## GeAs2Te4 in R-3m, Ru substitutional on Ge, 1 in 4
GLLB-SC results
calculated widest gap near the Fermi level: 0.386 eV
calculated gap between filled and empty levels: 0.386 eV

## Ti2Te3 in R-3, As substituting for Te, 1 in 18
LDA results
remark: doubtful: it includes the strain energy of another functional's geometry
substitution energy: 0.19 eV